Crystal; System; Method; Remark; Isotropic part of the ¹H hyperfine tensor [MHz]; ¹H HFCC (smallest-magnitude principal component) [MHz]; Intermediate-magnitude principal value of the ¹H hyperfine tensor [MHz]; A_max(¹H) (hyperfine principal value of largest magnitude) [MHz]
InGaZnO₄ quenched into the amorphous state at 270 K ps⁻¹; "H atom (neighbours Ga at 1.79 Å (which has 5 O), In at 1.97 Å (5 O); nearest O at 2.45 and 2.56 Å) at an O vacancy holding one H (charge 0; as H on metal; the missing O was bonded to 2 In and 1 Ga; nearest metals In at 2.0 Å, Zn at 2.2 Å, Zn at 2.6 Å, Zn at 2.7 Å and Ga at 2.9 Å)"; LAK on r2SCAN geometries; "not checked against measurements; a learned potential made the glass; it may ionize in a larger cell"; 26.8; 25.0; 26.1; 29.3